We ran r²SCAN on a zinc interstitial (Znᵢ) in TaNb₂B₄ (#71) (remark: with the framework broken) and found that its binding energy (BE) of one additional Zn atom is -8.13 eV.

We ran r²SCAN on BaGdO₂ (#166) and found that its largest local moment is 6.89 Bohr magnetons, its net magnetization is 0.00 T, its abs((N_↑ − N_↓)/(N_↑ + N_↓)) at EF is 0.00 % and its magnetic energy difference ΔE = E_other − EFM (lowest-energy other order) is -8 meV per magnetic atom.